compound, case, functional, remark, core-level O 1s binding-energy shift (relative to its element's mean in the defect-free film) [eV]
a-InGaZnO4, "O atom (of a hydroxyl; neighbours Zn at 1.96 Å (which has 4 O), Ga at 2.08 Å (5 O), Zn at 2.31 Å (5 O); H at 0.970 Å; 0.97 Å from the defect) at interstitial H (charge -1; as a hydroxyl; nearest metals Zn at 2.4 Å, Ga at 2.4 Å, Zn at 2.7 Å, In at 3.1 Å and In at 3.3 Å)", LAK ΔSCF on r2SCAN geometries, "a learned potential made the glass; metals trap two of the electrons, and in HSE06 such forms are almost never as stable as charge +1; includes a lasting rearrangement of the glass; without the cell's charged background, about 0.2 eV higher per unit of positive charge", 1.56